First-principles data

compound  system  functional  remark  result
a free-standing (101) film of 8 cation layers cut from polar orthorhombic (Pca21) HfO2  polar axis c, with 1 × (O²⁻ added on the positive face and O²⁻ taken off on the negative face) per 36 Å² cell  r²SCAN on r²SCAN+rVV10 geometries  not checked against measurements; includes the effect of the field from its faces' net charge; the bare film is only metastable  energy change from the bare film (per pair of charges put on the faces, negative if favorable) -0.508 eV
a free-standing (101) film of 5 cation layers cut from tetragonal (P42/nmc) Hf0.5Zr0.5O2  indexed on a 3.6 × 3.6 × 5.2 Å cell, Hf and Zr in alternate planes, with 1 H2O taken up on each face per 45 Å² cell  r²SCAN on r²SCAN+rVV10 geometries  the same calculation in r2SCAN+rVV10 missed its lab check; the bare film is only metastable  energy change from the bare film (per H2O taken up, negative if favorable) -1.708 eV
Pca2_1 ZrO$_2$ (101) slab in vacuum (8 cation layers)  polar axis [001], adsorbed species: NH$_2$⁻ (positive face) and H⁺ (negative face), 1 each per 37 Å²  r²SCAN+rVV10  not checked against measurements; the bare film is only metastable  energy change from the bare film (per pair of charges put on the faces, taking up NH3, negative if favorable) -2.736 eV